Calculated properties

The Li<sub>i</sub> defect in β-gallium sesquioxide (q = +1, defect density 1×10²⁰ cm⁻³, without phonon-carrier scattering, orientational average) was studied in HSE06 (partly with r2SCAN force constants) + T-matrix and Boltzmann transport (remark: the same calculation in r2SCAN missed its lab check on dopants that give free carriers; the defect's scattering is probably a little low; probably a little high, from the phonon mesh), where its drop in κ<sub>lat</sub> at T = 300 K equals 11 % and its defect-induced thermal resistivity at 300 K equals 7.5 m K/kW.
Within rev-vdW-DF2, BCl<sub>3</sub> on the clean TiN(111) surface, Ti-terminated (undissociated, 1.08 molecules/nm²) (remark: the same calculation in r2SCAN+rVV10 missed its lab check; at best metastable, as a reacted form is lower in r2SCAN+rVV10) is found to have an adsorption energy (negative if bound) of -2.93 eV.